Simulation summary

DFT (PBE) predicts that Sc substituting for Hf in HfZrO4 in P-4m2 (1 in 4) (remark: doubtful: it includes the strain energy of another functional's geometry) has a ΔE_sub of 2.5 eV.
DFT (PBEsol) gives the Y_{Mg} defect in magnesium zinc oxide (MgZnO2) in P3m1 (biaxial ε∥ = -1.5% on (0001), doping level 1/9) a ΔE_sub of -0.2 eV.
DFT-LDA gives a vanadium atom occupying a niobium lattice site in hafnium niobium sulfide (HfNbS4) in P2/m (substituted fraction x = 1/4) (remark: doubtful) a ΔE_sub of 0.7 eV.
PET-OMAD-S (machine-learned potential) gives the P_{As} defect in LiAsSe2 in C2/m (substituted fraction x = 1/8) a ΔE_sub of 0.2 eV.